Q: What does r2SCAN+rVV10 give for C₈H₁₀Br₂CdN₆O₂ [P-1, no. 2]?
A: The Cd 4d orbital occupancy per atom is 10, the centroid of the occupied Cd 4d PDOS (E_VBM = 0) is -6.88 eV, the C 2p orbital occupancy per atom is 2.4, the centroid of the occupied C 2p PDOS (E_VBM = 0) is -5.76 eV, the O 2p orbital occupancy per atom is 4.7 and the centroid of the occupied O 2p PDOS (E_VBM = 0) is -3.04 eV.

Task: estimate the r²SCAN result for Ge1 Ni1 Ta2 [P-1, no. 2].
Answer: Ge 4p orbital occupancy per atom 3.1 and germanium 4p band centre (filled states only, Fermi level at zero) -4.02 eV

Q: What does r2SCAN+rVV10 give for C₃₈H₃₈O₂ [P-1, no. 2]?
A: The C 2p orbital occupancy per atom is 2.8, the centroid of the occupied C 2p PDOS (E_VBM = 0) is -5.61 eV, the H 1s orbital occupancy per atom is 0.7, the centroid of the occupied H 1s PDOS (E_VBM = 0) is -6.24 eV, the O 2p orbital occupancy per atom is 4.2 and the centroid of the occupied O 2p PDOS (E_VBM = 0) is -5.65 eV.

Q: What does r2SCAN+rVV10 give for C10H18Cl3EuN2O5 [P-1]?
A: The Eu 4f orbital occupancy per atom is 6.2, the centroid of the occupied Eu 4f PDOS (E_VBM = 0) is -1.23 eV, the C 2p orbital occupancy per atom is 2.8, the centroid of the occupied C 2p PDOS (E_VBM = 0) is -4.61 eV, the O 2p orbital occupancy per atom is 5.0 and the centroid of the occupied O 2p PDOS (E_VBM = 0) is -4.28 eV.

Task: estimate the r2SCAN+U result for Hg2 Np1 O6 Pd1 [C2/m, no. 12].
Answer: Hg 5d orbital occupancy per atom 9.9, centroid of the occupied Hg 5d PDOS (E_VBM = 0) -5.74 eV, Pd 4d orbital occupancy per atom 8.4, centroid of the occupied Pd 4d PDOS (E_VBM = 0) -1.97 eV, Np 6d orbital occupancy per atom 1.7 and centroid of the occupied Np 6d PDOS (E_VBM = 0) -4.34 eV

Task: estimate the r²SCAN result for Sr3N2 [R-3].
Answer: N 2p orbital occupancy per atom 4.8 and nitrogen 2p band centre (filled states only, Fermi level at zero) -0.75 eV

Q: What does r²SCAN give for InTaTeO5(TeO3) [Pca21]?
A: The Te 5s orbital occupancy per atom is 1.4, the centroid of the occupied Te 5s PDOS (E_VBM = 0) is -8.67 eV, the Te 5p orbital occupancy per atom is 1.8, the centroid of the occupied Te 5p PDOS (E_VBM = 0) is -4.85 eV, the O 2p orbital occupancy per atom is 4.9 and the centroid of the occupied O 2p PDOS (E_VBM = 0) is -3.16 eV.

Q: What does r²SCAN give for CaNbGe [P4/nmm]?
A: The Nb 4d orbital occupancy per atom is 4.3, the niobium 4d band centre (filled states only, Fermi level at zero) is -1.46 eV, the Ge 4s orbital occupancy per atom is 1.5, the germanium 4s band centre (filled states only, Fermi level at zero) is -8.20 eV, the Ge 4p orbital occupancy per atom is 3.6 and the germanium 4p band centre (filled states only, Fermi level at zero) is -1.92 eV.

Q: What does r²SCAN give for Co3 Ni4 Rh2 [C2/m, no. 12]?
A: The Co 3d orbital occupancy per atom is 7.7, the cobalt 3d band centre (filled states only, Fermi level at zero) is -2.93 eV, the Ni 3d orbital occupancy per atom is 8.8, the nickel 3d band centre (filled states only, Fermi level at zero) is -2.32 eV, the Rh 4d orbital occupancy per atom is 8.4 and the rhodium 4d band centre (filled states only, Fermi level at zero) is -3.31 eV.

Task: estimate the r²SCAN result for Ir1 Ti1 Zn2 [Pmmn, no. 59].
Answer: Ti 3d orbital occupancy per atom 3.1, titanium 3d band centre (filled states only, Fermi level at zero) -2.25 eV, Ir 5d orbital occupancy per atom 8.3, iridium 5d band centre (filled states only, Fermi level at zero) -3.10 eV, Zn 3d orbital occupancy per atom 9.9 and zinc 3d band centre (filled states only, Fermi level at zero) -7.59 eV

Q: What does r²SCAN give for PuFeAl [C2/m]?
A: The Pu 6d orbital occupancy per atom is 2.8, the plutonium 6d band centre (filled states only, Fermi level at zero) is -2.60 eV, the Pu 5f orbital occupancy per atom is 5.3, the plutonium 5f band centre (filled states only, Fermi level at zero) is -1.21 eV, the Fe 3d orbital occupancy per atom is 6.7 and the iron 3d band centre (filled states only, Fermi level at zero) is -2.58 eV.

Q: What does r²SCAN give for Pb4(BO3)2(SO4) [P21/c]?
A: The S 3p orbital occupancy per atom is 1.2, the centroid of the occupied S 3p PDOS (E_VBM = 0) is -6.63 eV, the O 2p orbital occupancy per atom is 4.9 and the centroid of the occupied O 2p PDOS (E_VBM = 0) is -3.11 eV.

Task: estimate the r2SCAN+U result for Ba1 Np1 O4 Rb1 [I4mm, no. 107].
Answer: Np 5f orbital occupancy per atom 3.7, centroid of the occupied Np 5f PDOS (E_VBM = 0) -1.63 eV, O 2p orbital occupancy per atom 4.8 and centroid of the occupied O 2p PDOS (E_VBM = 0) -2.93 eV

Q: What does r²SCAN give for BaRhAg2In4 [R-3m]?
A: The Ba 5p orbital occupancy per atom is 5.9, the barium 5p band centre (filled states only, Fermi level at zero) is -14.04 eV, the Rh 4d orbital occupancy per atom is 8.6, the rhodium 4d band centre (filled states only, Fermi level at zero) is -2.12 eV, the Ag 4d orbital occupancy per atom is 9.7 and the silver 4d band centre (filled states only, Fermi level at zero) is -5.35 eV.

Task: estimate the r²SCAN result for La1 Lu1 S3 [Cmcm, no. 63].
Answer: La 5d orbital occupancy per atom 1.7, La 4f orbital occupancy per atom 0.2, centroid of the occupied La 4f PDOS (E_VBM = 0) -1.74 eV, Lu 5d orbital occupancy per atom 1.9, Lu 4f orbital occupancy per atom 14 and centroid of the occupied Lu 4f PDOS (E_VBM = 0) -4.09 eV

Task: estimate the r²SCAN result for CaLaMg2Au4 [R-3m].
Answer: La 5d orbital occupancy per atom 2.4, lanthanum 5d band centre (filled states only, Fermi level at zero) -2.48 eV, La 4f orbital occupancy per atom 0.2, lanthanum 4f band centre (filled states only, Fermi level at zero) -2.39 eV, Au 5d orbital occupancy per atom 9.8 and gold 5d band centre (filled states only, Fermi level at zero) -4.91 eV

Task: estimate the r²SCAN result for HfCu2Au [Pmmn].
Answer: Hf 5d orbital occupancy per atom 3.3, hafnium 5d band centre (filled states only, Fermi level at zero) -2.88 eV, Cu 3d orbital occupancy per atom 9.7, copper 3d band centre (filled states only, Fermi level at zero) -3.20 eV, Au 5d orbital occupancy per atom 9.5 and gold 5d band centre (filled states only, Fermi level at zero) -5.55 eV

Task: estimate the r2SCAN+rVV10 result for Rb2TlInSe4 [I-4].
Answer: Rb 4p orbital occupancy per atom 6.0, centroid of the occupied Rb 4p PDOS (E_VBM = 0) -10.61 eV, Tl 6s orbital occupancy per atom 1.2, centroid of the occupied Tl 6s PDOS (E_VBM = 0) -6.36 eV, Tl 6p orbital occupancy per atom 1.6 and In 5s orbital occupancy per atom 1.0

Q: What does r²SCAN give for Ce4PaO10 [I4/mmm]?
A: The Ce 5d orbital occupancy per atom is 1.3, the cerium 5d band centre (filled states only, Fermi level at zero) is -4.89 eV, the Ce 4f orbital occupancy per atom is 0.9, the cerium 4f band centre (filled states only, Fermi level at zero) is -2.67 eV, the Pa 6d orbital occupancy per atom is 1.5 and the protactinium 6d band centre (filled states only, Fermi level at zero) is -5.78 eV.

Task: estimate the r²SCAN result for Eu3VO6 [Cmc21].
Answer: O 2p orbital occupancy per atom 4.8 and oxygen 2p band centre (filled states only, Fermi level at zero) -4.89 eV

Task: estimate the r²SCAN result for In5 Pd1 Rh4 [P4/mmm, no. 123].
Answer: Rh 4d orbital occupancy per atom 8.5, rhodium 4d band centre (filled states only, Fermi level at zero) -2.52 eV, Pd 4d orbital occupancy per atom 9.4, palladium 4d band centre (filled states only, Fermi level at zero) -3.42 eV, In 5s orbital occupancy per atom 0.9 and indium 5s band centre (filled states only, Fermi level at zero) -7.02 eV

Q: What does r²SCAN give for KLa(SO₄)₂·H₂O [P3₂21, no. 154]?
A: The H 1s orbital occupancy per atom is 0.3, the centroid of the occupied H 1s PDOS (E_VBM = 0) is -6.73 eV, the S 3p orbital occupancy per atom is 1.2, the centroid of the occupied S 3p PDOS (E_VBM = 0) is -5.81 eV, the O 2p orbital occupancy per atom is 4.9 and the centroid of the occupied O 2p PDOS (E_VBM = 0) is -2.62 eV.

Q: What does r²SCAN give for Y4CTe2S [P2/m]?
A: The Y 4d orbital occupancy per atom is 2.0, the C 2p orbital occupancy per atom is 3.4, the carbon 2p band centre (filled states only, Fermi level at zero) is -2.25 eV, the Te 5s orbital occupancy per atom is 1.6, the tellurium 5s band centre (filled states only, Fermi level at zero) is -12.06 eV and the Te 5p orbital occupancy per atom is 4.6.

Task: estimate the r2SCAN+rVV10 result for C₄H₈N₁₂O₆ [P2₁/c, no. 14].
Answer: C 2p orbital occupancy per atom 2.1, centroid of the occupied C 2p PDOS (E_VBM = 0) -6.09 eV, H 1s orbital occupancy per atom 0.5, centroid of the occupied H 1s PDOS (E_VBM = 0) -7.84 eV, O 2p orbital occupancy per atom 4.5 and centroid of the occupied O 2p PDOS (E_VBM = 0) -3.17 eV